Computed values

r2SCAN+rVV10 gives the reaction Hf(NMe2)4 → Hf(NMe2)3* + NMe2* (Hf(NMe2)4 = tetrakis(dimethylamido)hafnium) at a full inhibitor layer of 1,2,4-triazole (bound by triazole → C2H3N3*; 3.8 per nm²) on bare (0001) face of ruthenium (supercell area of 1.57 nm²) (remark: an unconfirmed saddle; the inhibitors move aside, over an unknown barrier) a reacting Hf–N bond distance at the saddle point of 3.51 Å, a reacting Hf–Ru bond distance at the saddle point of 4.28 Å and a reacting N–Ru bond distance at the saddle point of 2.20 Å.